Crystal  Space group  System  Functional  Density of states within about 0.4 eV of the Fermi level [states/eV per atom]
Pb2Si4CGe5  No. 156  in the unit cell of Sn2Si4CGe5  revPBE  0.200